Simulation summary

We ran rev-vdW-DF2 on a bilayer of α-In2Se3-type In2Te3 (fourfold side down) on α-In2Se3-type In2Te3 (fourfold side up) sliding from AcBbA BcCaB to AcBbA CaAbC stacking (sites lettered from the bottom, anions in capitals) (remark: not checked against measurements) and found that its monolayer C11^2D is 52.7 N/m and its monolayer C12^2D is 21.8 N/m.

We ran DFT (LDA) on a bilayer of WSiGeN4 (N-Si-N-W-N-Ge-N from the bottom) on WSiGeN4 (N-Ge-N-W-N-Si-N from the bottom) sliding from AbBcBbA BcCaCcB to AbBcBbA CaAbAaC stacking (sites lettered from the bottom, anions in capitals) (remark: not checked against measurements) and found that its monolayer C11^2D is 531.0 N/m and its monolayer C12^2D is 160.5 N/m.

When a MoSSe homobilayer with atomic sequence Se-Mo-S-S-Mo-Se from the bottom, on the sliding pathway from AbA BcB to AbA CaC (at -4% biaxial strain, sites lettered from the bottom, anions in capitals) is calculated with DFT (LDA) (remark: not checked against measurements), the monolayer C11^2D is 183.1 N/m and the monolayer C12^2D is 36.2 N/m.

When a WSSe homobilayer with atomic sequence Se-W-S-S-W-Se from the bottom, on the sliding pathway from AbA BcB to AbA CaC (at -2% biaxial strain, sites lettered from the bottom, anions in capitals) is calculated with DFT (LDA) (remark: not checked against measurements), the monolayer C11^2D is 170.2 N/m and the monolayer C12^2D is 30.9 N/m.

When a bilayer of PtSSe (S-Pt-Se from the bottom) on PtSSe (Se-Pt-S from the bottom) sliding from AcB CaB to AcB AbC stacking (sites lettered from the bottom, anions in capitals) is calculated with DFT (LDA) (remark: not checked against measurements), the monolayer C11^2D is 80.2 N/m and the monolayer C12^2D is 21.8 N/m.